Simulation summary

At the r2SCAN level, TiMoB (space group Cmcm) shows an electron–phonon coupling constant times mean square phonon energy (r2SCAN, including any spin–orbit correction) of 437 meV², an α²F-weighted log-average phonon energy from r2SCAN, including any correction for SOC of 30.7 meV and a J_d (clean limit) of 0.00 MA/cm². At the r2SCAN level, RuTcZr2 (space group Fm-3m) shows an electron–phonon coupling constant times mean square phonon energy (r2SCAN, including any spin–orbit correction) of 70 meV² and an α²F-weighted log-average phonon energy from r2SCAN, including any correction for SOC of 18.8 meV. At the r2SCAN level, Sc5SiSe4 (space group I4/m) shows an electron–phonon coupling constant times mean square phonon energy (r2SCAN, including any spin–orbit correction) of 174 meV², an α²F-weighted log-average phonon energy from r2SCAN, including any correction for SOC of 19.7 meV and a J_d (clean limit) of 0.00 MA/cm². At the Eliashberg theory (on r2SCAN's linear response, with PBEsol's spin-orbit correction) level, Hf2GaN (space group P63/mmc) shows an electron–phonon coupling constant times mean square phonon energy (r2SCAN, including any spin–orbit correction) of 289 meV² and an α²F-weighted log-average phonon energy from r2SCAN, including any correction for SOC of 17.2 meV. According to Eliashberg theory (on r2SCAN's linear response, with PBEsol's spin-orbit correction), Ir3La4Ge (space group Pmm2) has an electron–phonon coupling constant times mean square phonon energy (r2SCAN, including any spin–orbit correction) of 52 meV² and an α²F-weighted log-average phonon energy from r2SCAN, including any correction for SOC of 8.2 meV. According to r2SCAN, Sc3Se2S2 (space group C2/m) has an electron–phonon coupling constant times mean square phonon energy (r2SCAN, including any spin–orbit correction) of 153 meV², an α²F-weighted log-average phonon energy from r2SCAN, including any correction for SOC of 22.3 meV and a thermodynamic critical field H_c at 0 K of 0 mT. According to r2SCAN, D019 MgCd3 (space group P63/mmc) has an electron–phonon coupling constant times mean square phonon energy (r2SCAN, including any spin–orbit correction) of 58 meV², an α²F-weighted log-average phonon energy from r2SCAN, including any correction for SOC of 9.0 meV and a J_d (clean limit) of 0.00 MA/cm². At the Eliashberg theory (on r2SCAN's linear response, with PBEsol's spin-orbit correction) level, Pt3Y4Si (space group Pmm2) shows an electron–phonon coupling constant times mean square phonon energy (r2SCAN, including any spin–orbit correction) of 96 meV² and an α²F-weighted log-average phonon energy from r2SCAN, including any correction for SOC of 11.7 meV. At the Eliashberg theory (on r2SCAN's linear response, with PBEsol's spin-orbit correction) level, YTaC2 (space group R-3m) shows an electron–phonon coupling constant times mean square phonon energy (r2SCAN, including any spin–orbit correction) of 523 meV² and a logarithmic average phonon frequency ω_log of 21.5 meV. At the r2SCAN level, InY8S4 (space group I4/m) shows an electron–phonon coupling constant times mean square phonon energy (r2SCAN, including any spin–orbit correction) of 64 meV² and an α²F-weighted log-average phonon energy from r2SCAN, including any correction for SOC of 14.2 meV. At the r2SCAN level, TiSc3N4 (space group Cmmm) shows an electron–phonon coupling constant times mean square phonon energy (r2SCAN, including any spin–orbit correction) of 758 meV² and an α²F-weighted log-average phonon energy from r2SCAN, including any correction for SOC of 42.2 meV. At the r2SCAN level, Al11La3 (space group Immm) shows an electron–phonon coupling constant times mean square phonon energy (r2SCAN, including any spin–orbit correction) of 147 meV², an α²F-weighted log-average phonon energy from r2SCAN, including any correction for SOC of 17.5 meV and a thermodynamic critical field H_c at 0 K of 0 mT. At the Eliashberg theory (on r2SCAN's linear response, with PBEsol's spin-orbit correction) level, Y5AsTe4 (space group I4/mmm) shows an electron–phonon coupling constant times mean square phonon energy (r2SCAN, including any spin–orbit correction) of 70 meV² and an α²F-weighted log-average phonon energy from r2SCAN, including any correction for SOC of 10.7 meV. At the Eliashberg theory (on r2SCAN's linear response, with PBEsol's spin-orbit correction) level, ZnZr2Sb3 (space group P-4m2) shows an electron–phonon coupling constant times mean square phonon energy (r2SCAN, including any spin–orbit correction) of 107 meV² and an α²F-weighted log-average phonon energy from r2SCAN, including any correction for SOC of 12.8 meV. According to Eliashberg theory (on r2SCAN's linear response, with PBEsol's spin-orbit correction), PtIr (space group R-3m) has an electron–phonon coupling constant times mean square phonon energy (r2SCAN, including any spin–orbit correction) of 120 meV² and a logarithmic average phonon frequency ω_log of 14.1 meV. According to Eliashberg theory (on r2SCAN's linear response, with PBEsol's spin-orbit correction), Hf3Si2 (space group P4/mbm) has an electron–phonon coupling constant times mean square phonon energy (r2SCAN, including any spin–orbit correction) of 225 meV² and an α²F-weighted log-average phonon energy from r2SCAN, including any correction for SOC of 17.6 meV. According to r2SCAN, Li3ZnAl2 (space group P21/m) has an electron–phonon coupling constant times mean square phonon energy (r2SCAN, including any spin–orbit correction) of 214 meV² and an α²F-weighted log-average phonon energy from r2SCAN, including any correction for SOC of 24.4 meV. At the r2SCAN level, Al2Ti (space group I41/amd) shows an electron–phonon coupling constant times mean square phonon energy (r2SCAN, including any spin–orbit correction) of 168 meV² and an α²F-weighted log-average phonon energy from r2SCAN, including any correction for SOC of 28.6 meV. According to r2SCAN, Zn3Rh2 (space group P4/m) has an electron–phonon coupling constant times mean square phonon energy (r2SCAN, including any spin–orbit correction) of 36 meV² and a logarithmic average phonon frequency ω_log of 14.5 meV. At the Eliashberg theory (on r2SCAN's linear response, with PBEsol's spin-orbit correction) level, Hf2GaSb3 (space group P-4m2) shows an electron–phonon coupling constant times mean square phonon energy (r2SCAN, including any spin–orbit correction) of 105 meV² and an α²F-weighted log-average phonon energy from r2SCAN, including any correction for SOC of 13.3 meV. According to Eliashberg theory (on r2SCAN's linear response, with PBEsol's spin-orbit correction), Sc2ReSi2 (space group P4/mbm) has an electron–phonon coupling constant times mean square phonon energy (r2SCAN, including any spin–orbit correction) of 273 meV² and an α²F-weighted log-average phonon energy from r2SCAN, including any correction for SOC of 19.5 meV. At the r2SCAN level, ordered Sc1.5In0.5N (space group P63/mmc) shows an electron–phonon coupling constant times mean square phonon energy (r2SCAN, including any spin–orbit correction) of 358 meV² and an α²F-weighted log-average phonon energy from r2SCAN, including any correction for SOC of 24.1 meV. According to Eliashberg theory (on r2SCAN's linear response, with PBEsol's spin-orbit correction), Hf2CN (space group R-3m) has an electron–phonon coupling constant times mean square phonon energy (r2SCAN, including any spin–orbit correction) of 1012 meV² and an α²F-weighted log-average phonon energy from r2SCAN, including any correction for SOC of 32.4 meV. At the r2SCAN level, Ti4Rh7Ge6 (space group Im-3m) shows an electron–phonon coupling constant times mean square phonon energy (r2SCAN, including any spin–orbit correction) of 99 meV² and a logarithmic average phonon frequency ω_log of 13.5 meV. At the Eliashberg theory (on r2SCAN's linear response, with PBEsol's spin-orbit correction) level, TaTi4N4 (space group I4/m) shows an electron–phonon coupling constant times mean square phonon energy (r2SCAN, including any spin–orbit correction) of 916 meV² and an α²F-weighted log-average phonon energy from r2SCAN, including any correction for SOC of 33.6 meV. At the r2SCAN level, MnP-type NiSi (space group Pnma) shows an electron–phonon coupling constant times mean square phonon energy (r2SCAN, including any spin–orbit correction) of 196 meV² and an α²F-weighted log-average phonon energy from r2SCAN, including any correction for SOC of 24.2 meV. At the r2SCAN level, Ti6CN2 (space group P42/mnm) shows an electron–phonon coupling constant times mean square phonon energy (r2SCAN, including any spin–orbit correction) of 535 meV² and a logarithmic average phonon frequency ω_log of 33.3 meV. At the r2SCAN level, V5Al2C3 (space group R-3m) shows an electron–phonon coupling constant times mean square phonon energy (r2SCAN, including any spin–orbit correction) of 633 meV², an α²F-weighted log-average phonon energy from r2SCAN, including any correction for SOC of 36.0 meV and a J_d (clean limit) of 0.00 MA/cm². At the Eliashberg theory (on r2SCAN's linear response, with PBEsol's spin-orbit correction) level, LaThN2 (space group R-3m) shows an electron–phonon coupling constant times mean square phonon energy (r2SCAN, including any spin–orbit correction) of 443 meV² and an α²F-weighted log-average phonon energy from r2SCAN, including any correction for SOC of 24.9 meV. According to Eliashberg theory (on r2SCAN's linear response, with PBEsol's spin-orbit correction), Ta2GeC (space group P63/mmc) has an electron–phonon coupling constant times mean square phonon energy (r2SCAN, including any spin–orbit correction) of 489 meV² and an α²F-weighted log-average phonon energy from r2SCAN, including any correction for SOC of 22.0 meV. According to r2SCAN, Cu2Ba3Li5 (space group P4/mbm) has an electron–phonon coupling constant times mean square phonon energy (r2SCAN, including any spin–orbit correction) of 73 meV² and a logarithmic average phonon frequency ω_log of 9.3 meV. According to r2SCAN, Sc6CN2 (space group C2/m) has an electron–phonon coupling constant times mean square phonon energy (r2SCAN, including any spin–orbit correction) of 372 meV² and a logarithmic average phonon frequency ω_log of 33.3 meV.